First-principles data

Formula & Space group & Case & Method & Remark & Result \\
\hline
Mn$_3$Au$_4$ & I4/mmm, tetragonal & Ti dopant on a Mn site (14-fold site), site fraction 1/15 & r2SCAN meta-GGA & not the ground state & density of states within about 0.4 eV of the Fermi energy 0.378 states/eV per atom; spin polarization near E$_F$ -13.51 %; net spin magnetic moment per cell 59.92 Bohr magnetons; largest local magnetic moment (spin contribution) 4.290 Bohr magnetons \\
HfZrMoN$_3$ & P$\bar{6}$m2, hexagonal & Ta dopant on a Zr site (site 1 of 2), site fraction 1/8 & HSE06 hybrid DFT & - & density of states within about 0.4 eV of the Fermi energy 0.394 states/eV per atom \\
NbPtGe & Pnma, orthorhombic & - & MS-B86bl & - & density of states within about 0.4 eV of the Fermi energy 0.562 states/eV per atom \\
Pt2Pd9Ag & P4/mmm & neutral Pt vacancy, 24-atom cell & DFT (PBEsol) & - & density of states within about 0.4 eV of the Fermi energy 1.471 states/eV per atom \\
Cr$_{15}$Ge & Pm$\bar{3}$m, cubic & - & WC & - & density of states within about 0.4 eV of the Fermi energy 0.737 states/eV per atom; largest local magnetic moment (spin contribution) 0.000 Bohr magnetons \\
Y$_2$PtSi$_3$ & P6/mmm, hexagonal & Al dopant on a Pt site, site fraction 1/4 & HSE06 hybrid DFT & - & density of states within about 0.4 eV of the Fermi energy 0.244 states/eV per atom \\
Zr2CoZn & P4/mmm & Nb substituting for Zr, 1 in 16 & r2SCAN meta-GGA & - & density of states within about 0.4 eV of the Fermi energy 0.596 states/eV per atom; net spin magnetic moment per cell 0.000 Bohr magnetons; largest local magnetic moment (spin contribution) 1.627 Bohr magnetons \\
HfNi$_6$Sn & P4/mmm, tetragonal & Cd dopant on a Sn site, site fraction 1/4 & AM05 & doubtful: the average over energy may be far from the value at the Fermi level itself, and can even change the other way & density of states within about 0.4 eV of the Fermi energy 0.731 states/eV per atom \\
Ba4Ir2AlGa & Pm & - & HSE12s & - & density of states within about 0.4 eV of the Fermi energy 0.825 states/eV per atom; enthalpy of mixing ΔH$_{mix}$ from the R3m end members Ba$_2$IrAl and Ba$_2$IrGa -0.567 meV/atom \\
Li3SrNb4O12 & Im-3 & - & vdW-DF-cx & - & density of states within about 0.4 eV of the Fermi energy 0.144 states/eV per atom \\
Sc$_4$AsSb$_3$ & Cmmm, orthorhombic & - & r2SCAN+D3(BJ) & - & density of states within about 0.4 eV of the Fermi energy 0.163 states/eV per atom \\
PtAu$_2$ & I4/mmm, tetragonal & Fe dopant on a Pt site, site fraction 1/9 & optB88-vdW & doubtful & density of states within about 0.4 eV of the Fermi energy 0.541 states/eV per atom; net spin magnetic moment per cell 3.549 Bohr magnetons \\
Ga$_5$Al$_7$ & C2/m, monoclinic & - & r2SCAN meta-GGA & - & density of states within about 0.4 eV of the Fermi energy 0.402 states/eV per atom \\
HfTaGe & I4/mmm & Pb substituting for Ge, 1 in 10 & r2SCAN meta-GGA & - & density of states within about 0.4 eV of the Fermi energy 0.423 states/eV per atom \\
Sr2Ir4InGe3 & C222 & Si substituting for Ge (4-fold site), 1 in 9 & r2SCAN meta-GGA & - & density of states within about 0.4 eV of the Fermi energy 0.411 states/eV per atom \\
ScTaRuIr & F$\bar{4}$3m, cubic & - & AM05 & - & density of states within about 0.4 eV of the Fermi energy 0.837 states/eV per atom \\